DFT results

crystal & symmetry & system & functional & remark & typical distance from Rh to the nearest Rh [Å] & typical distance from Rh to the nearest Si [Å] & typical distance from Si to the nearest Si [Å] \\
\hline
RhSi & P213 & antisite disorder, long-range order parameter 0.75, where 1 is ordered and 0 random & DFT (PBEsol) & the lattice partly rebuilt itself on relaxing; not fully relaxed & 2.78 & 2.36 & 2.63 \\